orthorhombic Br4CN2S3 [Pna21] by HISS -> calculated direct gap Eg,dir 2.578 eV
orthorhombic BaO4SnSr [Cmc21] by GAM -> calculated direct gap Eg,dir 2.583 eV
PbGe7SeTe7 [Cm], -1.5% uniaxial strain along [100] by hybrid DFT (HSE06) -> calculated direct gap Eg,dir 0.694 eV
orthorhombic BaKLaS3 [Cmcm], lattice fixed to that of BaLaAgS3 by hybrid DFT (HSE06) -> calculated direct gap Eg,dir 2.771 eV
hexagonal lithium iodate by HSE06@PBE -> calculated direct gap Eg,dir 4.912 eV
rhombohedral CuLu5S2Se6 [R3m] by hybrid DFT (HSE06) -> calculated direct gap Eg,dir 2.220 eV
triclinic C18H14O2Se2 [P-1], under biaxial strain of +0.75% in the (010) plane by evGW0@r²SCAN -> calculated direct gap Eg,dir 2.494 eV
orthorhombic BiSbO4 (bismuth antimonate) [Cmc21] by hybrid DFT (HSE06) -> calculated direct gap Eg,dir 4.247 eV
cubic FK3Se [Pm-3m], lattice fixed to that of K3TeF by HSE06@PBE -> calculated direct gap Eg,dir 2.866 eV
monoclinic CoBr3 (cobalt(III) bromide) [C2/m] by DFT (LDA) -> calculated direct gap Eg,dir 0.705 eV
triclinic C3H5N9 [P-1], under biaxial strain of +3% in the (001) plane by HSEsol -> calculated direct gap Eg,dir 4.786 eV, directional harmonic mean hole mass ⟨1/mh*⟩⁻¹ 5.349 m₀
HgN6 [P21/c] by HSE06+D3(BJ) -> calculated direct gap Eg,dir 3.499 eV
trigonal Br6MgSbTl [P312] by hybrid DFT (HSE06) -> calculated direct gap Eg,dir 3.494 eV, directional harmonic mean hole mass ⟨1/mh*⟩⁻¹ 1.819 m₀
triclinic C16H4I4P4 [P-1], at 1.5 gigapascals by N12 -> calculated direct gap Eg,dir 1.199 eV
monoclinic CoCsH6Pb [Cm] by r²SCANh -> calculated direct gap Eg,dir 2.854 eV
rhombohedral NiS2 (nickel disulfide) [R-3m] by HSE06+D3(BJ) (remark: doubtful: it relaxed to a cell whose proportions differ from the given one's by over 8%) -> calculated direct gap Eg,dir 1.047 eV
rhombohedral Ag2Cl6LuNa [R3], at 6 gigapascals by RS-DDH -> calculated direct gap Eg,dir 5.179 eV
tetragonal Ac2HfN2S2 [I4/mmm], -1.5% [001] uniaxial strain by MN15-L -> calculated direct gap Eg,dir 1.414 eV
triclinic C10H10Cl2HgN6O2 [P-1], at 4.5 gigapascals by DD-RSH-CAM -> calculated direct gap Eg,dir 4.638 eV
triclinic C8H5ClP4 [P-1] by DFT (LDA) -> calculated direct gap Eg,dir 1.369 eV
monoclinic C10H4Br2N4S4 [P21/c] by r²SCAN+D3(BJ) -> calculated direct gap Eg,dir 1.414 eV
rhombohedral GeSc4SnTe8 [R3m] by hybrid DFT (HSE06) -> calculated direct gap Eg,dir 1.205 eV, directional harmonic mean hole mass ⟨1/mh*⟩⁻¹ 0.760 m₀
rhombohedral Al2AsGa3P4 [R3m] by PBE0 -> calculated direct gap Eg,dir 3.081 eV
triclinic NiO8PdPt2 [P-1] by SG4 -> calculated direct gap Eg,dir 0.531 eV